Relaxed structures from a DFT study of these cases:
- bulk polar (Pca21) HfO2; stress-free
- bulk bcc Mo; stress-free
- a shorted capacitor of polar (Pca21) HfO2 (001) between Mo(110) electrodes; 8 cation planes thick, bcc Mo strained to fit the film, abrupt single-domain model

They can include metastable forms, forms that only their symmetry keeps from distorting, and reference structures, such as a clean host or a free molecule. Many lattices were held, and may come from another functional. Learned potentials proposed many of the starting structures, and made any amorphous part.

A periodic stack of film and electrode (48 Hf, 55 Mo, 3 N and 93 O atoms), relaxed in r2SCAN+rVV10 with its third lattice vector free:
199
Lattice="5.2214 0 0 0 15.0354 0 -2.0572 2.1795 31.5135" pbc="T T T"
Hf 5.109 9.964 0.034
O 0.828 6.572 0.554
O 3.398 0.934 0.654
O 0.798 1.525 0.711
O 3.402 10.952 0.653
O 3.482 5.96 0.773
O 0.858 11.544 0.799
O 1.468 8.919 1.089
O 4.017 13.528 1.134
O 1.412 14.011 1.149
O 4.019 3.504 1.158
O 1.413 3.995 1.16
O 4.065 8.572 1.203
Hf 0.21 2.564 2.433
Hf 0.22 7.525 2.4
Hf 2.792 9.944 2.434
Hf 2.812 14.961 2.416
Hf 2.832 4.874 2.464
Hf 0.205 12.619 2.457
O 1.962 6.583 3.139
O 4.565 0.884 3.158
O 1.96 1.597 3.17
O 4.577 5.889 3.19
O 4.539 10.922 3.157
O 1.936 11.603 3.214
O 1.226 8.929 3.65
O 3.881 3.532 3.709
O 1.265 3.937 3.702
O 3.842 8.569 3.693
O 3.855 13.581 3.688
O 1.258 13.974 3.696
Hf 2.479 7.585 4.947
Hf -0.14 9.916 4.943
Hf 2.476 2.572 4.973
Hf -0.125 4.9 4.979
Hf 2.477 12.605 4.972
Hf -0.139 14.934 4.96
O 3.334 0.873 5.668
O 0.72 1.599 5.661
O 3.337 5.891 5.665
O 0.735 6.603 5.674
O 3.349 10.907 5.685
O 0.726 11.61 5.676
O 4.031 3.541 6.229
O 1.424 3.944 6.226
O 4.04 8.55 6.226
O 1.43 8.957 6.209
O 4.035 13.562 6.222
O 1.419 13.967 6.224
Hf 0.206 2.571 7.481
Hf 2.818 4.912 7.482
Hf 0.218 7.591 7.48
Hf 2.827 9.914 7.481
Hf 0.206 12.591 7.479
Hf 2.819 14.926 7.481
O 4.576 0.862 8.167
O 1.967 1.603 8.158
O 4.577 5.89 8.172
O 1.961 6.612 8.199
O 4.565 10.898 8.214
O 1.96 11.61 8.185
O 3.874 3.542 8.74
O 1.264 3.946 8.734
O 3.875 13.554 8.741
O 1.262 13.959 8.741
O 3.879 8.548 8.766
O 1.267 8.958 8.761
Hf 2.47 2.57 9.985
Hf -0.131 4.905 9.988
Hf 2.476 7.598 10.019
Hf -0.135 9.906 10.022
Hf 2.48 12.595 9.994
Hf -0.141 14.922 9.994
O 3.305 0.845 10.645
O 0.696 1.613 10.641
O 3.336 5.883 10.677
O 0.725 6.608 10.727
O 3.342 10.9 10.746
O 0.736 11.607 10.705
O 4.026 3.538 11.249
O 1.407 3.944 11.241
O 4.037 8.543 11.31
O 1.429 8.961 11.308
O 4.021 13.546 11.264
O 1.418 13.957 11.251
Hf 0.2 2.548 12.493
Hf 2.808 4.896 12.477
Hf 0.239 7.582 12.548
Hf 0.21 12.594 12.499
Hf 2.816 14.941 12.501
Hf 2.849 9.929 12.562
O 1.989 1.647 13.087
O -0.617 15.837 13.08
O -0.667 5.881 13.226
O 2.008 6.628 13.208
O -0.603 10.875 13.242
O 1.948 11.619 13.277
O 3.839 3.52 13.762
O 1.265 3.962 13.751
O 3.897 13.535 13.803
O 1.254 13.978 13.76
O 3.937 8.527 13.856
O 1.323 8.979 13.854
Hf 2.387 2.552 15.025
Hf -0.175 4.807 14.982
Hf 2.459 12.709 15.027
Hf -0.193 14.954 15.027
Hf 2.467 7.593 15.067
Hf -0.148 9.869 15.1
O 0.536 1.741 15.419
O 3.178 15.788 15.447
O 0.844 6.46 15.588
O 3.473 11.026 15.633
O 3.582 6.114 15.998
O 1.022 11.348 16.09
O 1.269 13.973 16.241
O 3.865 3.541 16.269
O 1.308 4.014 16.298
O 1.254 8.745 16.402
O 3.883 8.661 16.415
O 3.919 13.542 16.412
Hf -0.07 7.225 17.309
Hf 2.512 10.161 17.301
Hf 0.12 2.642 17.462
Hf 2.759 15.036 17.489
Hf 2.788 4.852 17.566
Hf 0.186 12.595 17.594
O 1.986 1.875 17.68
O -0.594 15.834 17.805
O 1.828 6.642 18.312
N -0.534 5.349 18.442
N -1.096 10.881 18.46
N 1.62 13.674 18.765
Mo 2.864 12.152 19.745
Mo 1.877 2.47 19.838
Mo 1.149 5.231 19.815
Mo 0.523 10.669 19.846
Mo 3.775 6.766 19.862
Mo 1.107 8.077 19.876
Mo 3.445 9.397 19.941
Mo -1.092 3.861 19.955
Mo -0.557 16.165 19.989
Mo 0.014 13.53 20.181
Mo 2.348 14.863 20.295
Mo -0.069 5.99 22.049
Mo 0.431 3.24 22.094
Mo 2.773 4.611 22.061
Mo 2.301 7.328 22.065
Mo -0.48 8.723 22.071
Mo 1.924 10.091 22.101
Mo -0.965 11.428 22.148
Mo 3.266 1.902 22.166
Mo 1.389 12.738 22.203
Mo 0.869 15.578 22.222
Mo 3.741 14.146 22.261
Mo 1.838 2.572 24.327
Mo -1.008 3.94 24.271
Mo 1.358 5.294 24.274
Mo -1.469 6.66 24.255
Mo 0.905 8.02 24.283
Mo 3.275 9.365 24.277
Mo 0.44 10.724 24.328
Mo 2.829 12.09 24.368
Mo -0.022 13.485 24.4
Mo 2.326 14.856 24.373
Mo -0.532 16.245 24.354
Mo -0.042 5.965 26.447
Mo 0.406 3.242 26.483
Mo 2.816 4.612 26.455
Mo 2.3 7.352 26.472
Mo -0.53 8.703 26.503
Mo -1.024 11.392 26.506
Mo 3.256 1.876 26.56
Mo 1.842 10.021 26.551
Mo 1.348 12.767 26.552
Mo -1.468 14.208 26.595
Mo 0.898 15.559 26.577
Mo 1.351 5.211 28.511
Mo -1.397 6.689 28.507
Mo 1.819 2.664 28.628
Mo 2.851 12.104 28.641
Mo 0.058 13.416 28.595
Mo -1.087 3.917 28.734
Mo 0.378 10.594 28.727
Mo -0.521 16.399 28.748
Mo 0.929 7.922 28.77
Mo 3.115 9.215 28.782
Mo 2.316 14.735 28.812
O -0.71 12.034 30.005
O 1.315 16.277 30.133
O 2.039 10.812 30.158
O -1.307 5.504 30.258
O 1.244 6.352 30.294
O -1.407 15.441 30.351
Hf 0.377 4.783 31.435
Hf 3 7.048 31.382
Hf 0.393 14.788 31.43
Hf 3.006 17.122 31.439
Hf 0.545 9.702 31.493

A periodic stack of film and electrode (48 Hf, 55 Mo, 3 N and 93 O atoms), relaxed in r2SCAN+rVV10 with its third lattice vector free:
199
Lattice="5.2214 0 0 0 15.0354 0 -0.2172 -6.5319 31.6275" pbc="T T T"
Hf 5.096 14.951 0.035
O 0.788 11.611 0.551
O 3.388 0.929 0.663
O 3.362 5.981 0.652
O 0.74 6.568 0.672
O 0.811 1.54 0.8
O 3.427 10.988 0.757
O 3.989 3.531 1.14
O 1.368 4.002 1.062
O 1.451 13.944 1.103
O 3.975 8.537 1.152
O 1.367 9.029 1.165
O 4.038 13.578 1.218
Hf 2.762 4.937 2.42
Hf 0.165 7.587 2.443
Hf 0.201 12.555 2.422
Hf 2.778 -0.071 2.453
Hf 0.176 2.586 2.456
Hf 2.797 9.912 2.476
O 4.517 5.899 3.135
O 1.919 6.624 3.142
O 1.941 11.618 3.135
O 4.521 0.902 3.161
O 1.922 1.607 3.193
O 4.558 10.895 3.164
O 3.819 3.567 3.683
O 1.224 3.973 3.663
O 3.847 8.548 3.702
O 1.232 8.96 3.699
O 3.83 13.58 3.696
O 1.213 13.966 3.655
Hf 5.053 -0.099 4.961
Hf 2.445 2.591 4.976
Hf 5.042 4.917 4.96
Hf 2.438 7.594 4.976
Hf 5.062 9.921 4.984
Hf 2.451 12.612 4.962
O 3.297 5.889 5.65
O 0.681 6.626 5.641
O 3.298 10.897 5.64
O 0.692 11.636 5.644
O 3.306 0.884 5.656
O 0.688 1.615 5.653
O 1.39 -1.05 6.201
O 3.998 3.546 6.219
O 1.381 3.967 6.213
O 3.993 8.551 6.224
O 1.385 8.967 6.223
O 3.998 13.567 6.216
Hf 2.79 -0.091 7.482
Hf 0.181 2.589 7.487
Hf 2.79 4.912 7.489
Hf 0.176 7.593 7.489
Hf 2.789 9.925 7.486
Hf 0.181 12.612 7.479
O 1.94 6.631 8.149
O 4.551 10.894 8.145
O 1.941 11.644 8.147
O 4.549 0.876 8.155
O 1.939 1.622 8.159
O 4.547 5.88 8.159
O 3.852 -1.467 8.734
O 1.239 -1.048 8.728
O 3.852 3.54 8.745
O 1.242 3.964 8.748
O 3.849 8.553 8.741
O 1.239 8.971 8.737
Hf 5.056 -0.089 9.996
Hf 2.441 2.596 10.012
Hf 5.05 4.91 10.011
Hf 2.439 7.595 10.002
Hf 5.052 9.921 9.995
Hf 2.444 12.616 9.989
O 0.669 6.642 10.645
O 0.675 11.651 10.643
O 3.286 0.867 10.652
O 0.677 1.633 10.665
O 3.282 5.87 10.658
O 3.287 10.891 10.652
O 1.382 -1.045 11.245
O 3.987 -1.467 11.252
O 3.987 3.534 11.272
O 1.376 3.97 11.286
O 3.987 8.55 11.257
O 1.373 8.976 11.254
Hf 0.179 -2.425 12.486
Hf 2.794 -0.085 12.504
Hf 0.194 2.595 12.53
Hf 2.807 4.924 12.531
Hf 0.181 7.59 12.512
Hf 2.791 9.918 12.501
O 4.588 0.835 13.121
O 1.976 1.658 13.145
O 4.596 5.835 13.122
O 1.978 6.68 13.11
O 4.557 10.884 13.142
O 1.945 11.656 13.131
O 3.866 -1.487 13.78
O 1.256 -1.048 13.754
O 3.887 3.521 13.798
O 1.277 3.987 13.837
O 3.856 8.541 13.777
O 1.245 8.996 13.775
Hf 2.426 -2.46 14.986
Hf 5.05 -0.123 14.982
Hf 2.445 2.612 15.038
Hf 5.047 4.921 15.043
Hf 2.402 7.635 15.012
Hf 5.02 9.931 15.009
O 3.227 5.852 15.496
O 0.624 6.701 15.504
O 3.283 0.836 15.552
O 0.655 1.654 15.562
O 3.222 10.835 15.595
O 0.634 11.656 15.629
O 1.362 -1.13 16.278
O 3.931 3.597 16.324
O 3.939 8.524 16.328
O 1.272 9.038 16.333
O 3.932 -1.445 16.352
O 1.334 3.92 16.467
Hf 0.145 -2.406 17.505
Hf 2.728 -0.079 17.471
Hf 0.062 2.481 17.471
Hf 2.792 5.068 17.451
Hf 0.18 7.59 17.484
Hf 2.804 9.816 17.537
O 4.739 5.715 17.789
O 2.109 6.937 17.759
O 0.874 0.692 17.938
O 3.426 1.739 17.963
O 4.187 11.136 18.003
O 1.543 -3.748 18.342
Mo 0.788 0.244 19.942
Mo 4.903 5.678 19.911
Mo 2.178 7.227 19.884
Mo 3.276 1.739 20.026
Mo 4.11 -3.793 20.116
Mo 1.422 -2.392 20.053
Mo 3.727 -1.056 20.111
Mo 4.453 8.505 20.105
Mo 1.561 9.87 20.066
Mo 2.655 4.414 20.239
Mo 0.307 3.091 20.269
Mo 0.293 -4.467 22.223
Mo 2.682 -3.111 22.234
Mo -0.134 -1.734 22.227
Mo 2.218 -0.354 22.211
Mo 4.592 0.983 22.241
Mo 3.608 6.482 22.24
Mo 0.755 7.804 22.204
Mo 3.109 9.186 22.219
Mo 1.736 2.322 22.262
Mo 4.096 3.752 22.288
Mo 1.243 5.166 22.255
Mo 4.102 -3.795 24.424
Mo 1.268 -2.427 24.403
Mo 3.649 -1.071 24.419
Mo 0.796 0.292 24.417
Mo 3.17 1.677 24.413
Mo 0.304 3.066 24.427
Mo 2.644 4.435 24.442
Mo 5.011 5.798 24.448
Mo 2.187 7.166 24.418
Mo 4.559 8.521 24.433
Mo 1.72 9.878 24.433
Mo 0.286 -4.463 26.625
Mo 2.682 -3.1 26.638
Mo -0.165 -1.76 26.63
Mo 2.212 -0.393 26.578
Mo 4.614 0.981 26.574
Mo 1.743 2.34 26.595
Mo 4.089 3.744 26.646
Mo 1.244 5.12 26.65
Mo 0.734 7.81 26.623
Mo 3.108 9.175 26.631
Mo 3.592 6.437 26.663
Mo 3.149 1.567 28.642
Mo 0.385 3.042 28.641
Mo 3.694 -1.008 28.736
Mo 1.677 -5.148 28.757
Mo 1.406 -2.298 28.844
Mo 0.755 0.291 28.84
Mo 2.093 7.113 28.837
Mo 4.542 8.459 28.764
Mo 4.105 -3.868 28.857
Mo 2.674 4.28 28.876
Mo 4.833 5.648 28.957
N 1.024 8.458 30.031
O 0.648 -3.682 30.17
N 3.16 -2.454 30.158
N 3.774 7.112 30.165
O 0.484 1.862 30.37
O 3.034 2.702 30.396
Hf 4.802 3.395 31.542
Hf 2.237 -3.957 31.565
Hf 4.749 -1.578 31.555
Hf 2.17 1.128 31.566
Hf 2.38 6.069 31.602
